A Pd_Ga center in wurtzite gallium mononitride in P6_3mc (charge 0, spin 3/2, about C3v symmetry, nucleus: Pd with 4 N at 2.09 Å, part of the defect and with the most spin) was studied in PBEsol on HSE06 geometries, where its local spin population from Voronoi analysis equals 1.306 electrons.
Within r²SCAN+rVV10, the band of the symmetric N-C stretch of CH3 bonded to N (2 modes per cell) at the reacting site before the step O-Hf(C5H5)(NMe2)2* → O-HfH(C5H5)(NMe2)* + MeN=CH2 (earlier: HfCp(NMe2)3 binds at O-H and loses NMe2 as HNMe2) on SiO2(101) (α-cristobalite, 4.9 single silanols/nm²) (1.6 nm² surface cell) (remark: such values missed their lab check in r2SCAN+rVV10) is found to have an intensity-weighted band center in the harmonic approximation of 947 cm-1 and a ν̃_harm with H replaced by ²H of 833 cm-1.
the m-ZrO2(-111)-supported Rh_5 cluster (bare support) (most stable cluster geometry obtained, surface reaction not included) was studied in rev-vdW-DF2 (remark: the same calculation in r2SCAN+rVV10 missed its lab check; rests on an intact structure that is metastable against reacting with the surface), where its energy gain per atom on clustering of isolated adatoms (positive if clustering is favorable) equals 1.27 eV and its energy required to detach a single atom from the cluster onto the bare surface as an isolated adatom equals 1.86 eV.
Within DFT-r2SCAN, a Zn atom (bonded to 5 O; to 4 O without the defect; 2.65 Å from the defect) at an O vacancy holding one H (charge +1; as H on metal; the missing O was bonded to 2 In and 1 Zn; nearest metals Zn at 1.9 Å, In at 2.2 Å, In at 2.6 Å, Zn at 2.7 Å and In at 3.3 Å) in amorphous oxide of In and Zn in the atomic ratio 5:1 (remark: such values missed their lab check; a learned potential made the glass; includes a lasting rearrangement of the glass) is found to have a ⁶⁷Zn C_Q of -19.6 MHz and an asymmetry parameter η of the electric field gradient tensor of 0.41.
The adsorbed product of the step O-H* + O-SiH(NMe2)2* → (O)2SiH(NMe2)* + HNMe2 (earlier: SiH(NMe2)3 binds at O-H and loses NMe2 as HNMe2) on amorphous InGaZnO4 with 6.9 OH per nm² (coverage 0.86 per nm²) was studied in r²SCAN on r²SCAN+rVV10 geometries (remark: one small patch, and a learned potential made the glass; the surface is metastable, as it has a lower form; the product may have lower forms), where its adsorption-induced vacuum level shift ΔE_vac (relative to the surface without adsorbate) equals 0.11 eV.
Within HSE06 on r²SCAN+rVV10 geometries, ferroelectric orthorhombic ZrO2 (space group Pca21) with 1.56% of the anion sites occupied by Se (unstressed, Zr32O63Se simulation cell, polarization switching of 32 f.u. along the lowest unconstrained path identified) is found to have a computed E_gap (at the transition state) of 4.0 eV.
Within rev-vdW-DF2 with spin-orbit coupling, a bilayer of MoSiGeN4 (N-Si-N-Mo-N-Ge-N from the bottom) on MoSiGeN4 (N-Ge-N-Mo-N-Si-N from the bottom) in AbBcBbA BcCaCcB stacking (stacking listed bottom to top, anions in uppercase) (remark: not checked against measurements) is found to have an atom-averaged electrostatic potential of the upper layer minus that of the lower layer of 161.3 mV.
A recoiling Hf atom in HfO2 (monoclinic baddeleyite structure, axes a < b < c, β = 99°, bonded to 7 O, 192-atom cell at 0 K, kicked along [-0.6 -0.44 1], 25° from pointing at a bonded neighbour, on a line that passes 0.9 Å from the O atom 2.0 Å ahead, one trajectory after a recoil of 17.2 eV) was studied in r²SCAN molecular dynamics, where its final N_vac(Hf) equals 0.00, its final N_vac(O) equals 0.00, its number of displaced atoms remaining (interstitial, off-site or antisite) equals 1, its number of same-species replacements equals 0.00 and its final distance of the primary recoil atom from its original lattice site equals 0.1 Å.